Computed values

| compound | symmetry | method | net magnetization [μB per atom] |
|---|---|---|---|
| Ba1 O1 S1 Zn1 | Cmcm, No. 63 | r²SCAN | 0.00 |
| CdSeO4 | Cmcm | r²SCAN | 0.00 |
| FeCo2Ir2 | I4/mmm | r²SCAN | 1.84 |
| Ag2 Ba1 Si1 Te4 | I222, No. 23 | r²SCAN | 0.00 |